Simulation summary

According to r2SCAN-D4//ωB97X-D3(BJ), dissociative electron attachment to gas-phase CF3OCF3 yielding F⁻ and CF3OCF2 (parent molecule: bis(trifluoromethyl) ether) (remark: not checked against measurements) has a 0 K thermochemical threshold energy of 1.96 eV.
According to r2SCAN-D4//ωB97X-D3(BJ), the gas-phase dissociative ionization e⁻ + Al(NEtMe)2 → Al(NEtMe) + NEtMe⁺ (rearranged) + 2 e⁻ (remark: not checked against measurements) has a 0 K thermochemical threshold energy of 7.40 eV.